Calculated properties

| Compound | Space group | Case | Method | Remark | Result |
|---|---|---|---|---|---|
| InTe | - | neutral indium vacancy in a sheet, 36-atom host supercell | AM05 | - | calculated widest gap near the Fermi level 1.001 eV; calculated gap between filled and empty levels 0.000 eV |
| In7SnSb6As2 | Fmm2 | close pair | optB88-vdW | doubtful | net spin moment of the cell 0.393 μB; largest spin moment on one atom 0.040 μB |
| M'-type TaYO4(010) surface | - | t_film = 10.8 Å | DFT-PBEsol | - | ionization potential 7.62 eV |
| YCI | C2/m | sheet, 1 layer | DFT (LDA) | - | cleavage energy 0.16 J/m² |
| NaCl-type BaSe | - | neutral oxygen interstitial, in the barium-rich limit, using a cell of 32 atoms | PBE+D3(BJ) | doubtful: it includes the strain energy of another functional's geometry | formation energy -0.77 eV |
| SnAl3Ni4 | #229 | neutral aluminum-on-nickel antisite, 32-atom host supercell | DFT-r2SCAN | - | mean outward shift of the defect site's first shell of neighbours 0.104 Å; largest shift of a host atom 0.109 Å |
| WSTe | #164 | two-dimensional (2D) nanosheet, 2L | DFT-PBE | - | ionization potential 3.54 eV |
| Sn5SiGe6 | #156 | neutral germanium vacancy (site 4 of 6), 36-atom host supercell | SCAN | doubtful | net spin moment of the cell 0.425 μB; largest spin moment on one atom 0.026 μB |